δ-WN (P-6m2) (on the lattice of WC) was studied in DFT-PBE, where its density of electronic states g(E) within roughly 0.2 eV on either side of the Fermi level equals 0.518 states/eV per atom and its average band velocity magnitude at EF equals 6.844 10⁵ m/s.
hexagonal LaAuGe (P6_3mc) was studied in DFT-PBEsol (remark: doubtful), where its density of electronic states g(E) within roughly 0.2 eV on either side of the Fermi level equals 0.190 states/eV per atom.
monoclinic ordered Ge0.75Si0.25 (C2/m) was studied in DFT-PBEsol, where its cell volume per atom equals 22.2 Å3/atom.
Within DFT (LDA), MnTiO4 (Cmmm) (+2.4% biaxial strain in the (100) plane) (remark: doubtful: the gap is so narrow that the bands may be inverted) is found to have a CBM effective mass of 0.67 m_e.
Within MACE-MPA-0 (machine-learned potential), hexagonal CaMgCuS3 (P-6) (+2% uniaxial strain along [0001]) is found to have a strain energy of 2.123 meV per atom and a uniaxial stress (tension positive) of 1.600 GPa.
Within PBEsol+D3(BJ), monoclinic Al7PAs5Sb (Cm) (on the lattice of Ga7PAs5Sb) is found to have a calculated VBM–CBM gap of 0.25 eV.
Within DFT-PBE, monoclinic ordered Sn0.25Ge0.75Se (Cc) (remark: doubtful: it includes the strain energy of another functional's geometry) is found to have a ΔE vs. Pm order of -2.039 meV per atom.
Within PET-OMat-S (machine-learned potential), monoclinic ordered In0.6Ga0.2Al0.2P0.4As0.6 (Cm) is found to have a cell volume per atom of 25.8 Å3/atom.
Hf3Co3Ge2Si (P-62m) was studied in PW91, where its calculated VBM–CBM gap equals 0.00 eV.
NaLiBi2O6 (R3) was studied in DFT-PBEsol, where its lattice parameter a equals 5.529 Å, its c equals 14.29 Å, its mass density equals 7.164 g cm⁻³ and its mean nearest-neighbour distance equals 2.114 Å.
rhombohedral LiAsF6 (R-3) (on the lattice of LiPF6) was studied in DFT-PBE (remark: doubtful), where its hole eff. mass (directional harmonic avg.) equals 8.641 m_e.
Within DFT (LDA), cubic ScPb2TaO6 (Fm-3m) is found to have a calculated VBM–CBM gap of 2.49 eV.
Within DFT-PBE, rhombohedral Al2NP (R3m) is found to have a softest optical mode frequency at q = 0 (negative if unstable) of 151.8 cm-1.
Within DFT-PBEsol, MgZnO2 (P3m1) (-2.25% biaxial strain in the (0001) plane, other dimensions held) is found to have a mean nearest-neighbour distance of 1.942 Å, a min. O–1NN distance of 1.931 Å and a longest O bond length in the first coordination shell of 1.956 Å.
Within DFT-HSE06, tetragonal Fe2OSe (I-4m2) (remark: not the ground state) is found to have a max. atomic spin moment ms of 3.254 μ_B.
Within LAK, InAl4N5 (R3m) (on the lattice of InGa4N5) is found to have a hole eff. mass (directional harmonic avg.) of 0.764 m_e.